Calculated properties

Crystal, Symmetry, Case, measured, Method, Remark, Result
Ag3SiTe4, I-42m, (001) surface, -, r2SCAN+rVV10, -, WF 5.36 eV
Ta4N5, I4/m, -, -, DFT-LDA, -, volume per atom 10.8 Å^3/atom
MnCoSn4, I422, -, -, r²SCAN, -, specific surface energy of the easiest face in its most favourable termination 0.51 J m⁻²; work function Φ for the most stable facet and termination 4.40 eV
Ba2Cu2ThTe5, C2/m, -, -, r2SCAN+rVV10, -, density 6.66 g/cm^3; energy relative to competing phases -9 meV/atom; cohesive energy 4.46 eV atom⁻¹
Cd2Sn2As3P, C2, -, -, HSEsol, -, E_f -0.17 eV atom⁻¹
ScTi4N5, Immm, (010) surface, -, r²SCAN, "on (010), N next to Ti, H to N", "E_ads(dissociated NH3, adjacent fragments, r2SCAN) -0.03 eV"
Tm2S3, P2_1/m, calcium-for-thulium substitution, -, "the study of a defect (r2SCAN, against HSE06's band edges, with one trapped carrier's self-interaction removed)", -, dopant formation energy at mid-gap 0.29 eV
YZrCo7(11-23) slab, R-3m, -, -, r²SCAN, -, surface energy σ 2.18 J m⁻²
Mg6Se5S, C2/m, -, -, "r2SCAN+rVV10, harmonic", -, "lowest zone-centre optical mode frequency calculated with r2SCAN (negative if imaginary) 110 cm-1; r2SCAN wavenumber of the highest optical mode at Γ excluding the non-analytical term 342 cm-1; r2SCAN minimum phonon frequency ω_min over cell-doubling modes (< 0 if imaginary) 78 cm-1; phonon ω_min (r2SCAN, negative if imaginary, else 0) 0 cm-1; maximum phonon frequency (r2SCAN) 344 cm-1; average phonon frequency ⟨ω⟩ calculated with r2SCAN 179 cm-1"
half-Heusler GdPdBi, -, -, -, r²SCAN, -, net magnetic moment μ 0.00 Bohr magnetons per atom
Li2MgGeO4, Pmn2_1, -, -, r²SCAN, -, density 3.37 g/cm^3; energy relative to competing phases -7 meV/atom; cohesive energy 4.85 eV atom⁻¹
CrCu48Sn15, Fmm2, ISPIN = 1, -, r²SCAN, -, volume per atom 13.9 Å^3/atom
MgCdTeSe, R3m, element: Cd, -, "r2SCAN, with a core hole", -, mean Cd 3d5/2 core-level binding energy from core-hole calculations 404.69 eV; range of Cd 3d5/2 core-level binding energies across sites 0.00 eV
ordered GeTe0.5Se0.5, R-3m, -, -, G0W0 with spin-orbit coupling, -, calculated band-gap energy 0.36 eV
Ti2AlC MAX phase, -, -, density = 4.1 g/cm³ (211 MAX phase), r²SCAN, -, density 4.04 g/cm^3; cohesive energy 5.94 eV atom⁻¹; DOS at E_F 0.311 per eV per atom
Sc2CoSi2, C2/m, -, -, GGA-PBEsol, -, calculated band-gap energy 0.00 eV
Pd2B, Pnnm, -, -, r²SCAN, -, shear modulus 49 GPa; tensile modulus 136 GPa
KAlO2, Fd-3m, -, -, r2SCAN+rVV10, -, calculated direct band gap 3.67 eV
SrMg2(PO4)2, P-3, (10-11) surface, -, r²SCAN, -, surface energy σ 0.54 J m⁻²
Ba24TiNb15O64, R3m, -, -, r²SCAN, the magnetic order is undecided, largest local moment 0.32 μ_B; magnetization 0.01 T; magnitude of the spin polarization at the Fermi level 99 %
ScPd5Sn(112) slab, P4/mmm, -, -, r²SCAN, -, surface energy σ 1.45 J m⁻²
Zn15SnGe16O48, R3, -, -, r2SCANh, -, calculated band-gap energy 1.54 eV
CaZrN2, R-3m, -, -, r²SCAN, -, shear modulus 133 GPa; tensile modulus 319 GPa
La2MgNbO6, P2_1/c, -, -, HSE, -, calculated band-gap energy 1.68 eV
ScTi2N2, R-3m, -, -, r2SCAN+rVV10, -, E_f -1.76 eV atom⁻¹
CaNbN2, R-3m, -, -, r²SCAN, -, volume per atom 12.1 Å^3/atom
Hf5Al3C, P6_3/mcm, species: O2, -, r²SCAN, -, −ΔE_rxn for O2 uptake 11.18 eV per molecule; gravimetric O2 uptake in the first step 0.7 %
NiAs-type AlP, P63/mmc, (11-22) surface, -, r²SCAN, -, surface energy σ 0.78 J m⁻²
ZnNiTe3O8, C2, (111) surface, -, the study of adsorption in HSE06+D4 (starting from r2SCAN's structures), -, HSE06-D4 adsorption energy of OH 1.57 eV
HfZnGe2(113) slab, P4/nmm, -, -, r²SCAN, -, surface energy σ 1.19 J m⁻²
Dy3Co3Zn, Cmcm, -, -, r2SCAN+rVV10, 4f moments left out, largest local moment 1.35 μ_B; magnetization 0.00 T; magnitude of the spin polarization at the Fermi level 0.00 %; min(E_non-FM) − E_FM -22 meV per magnetic atom
PtIn12V3O28, P1, -, -, r²SCAN, -, volume per atom 11.9 Å^3/atom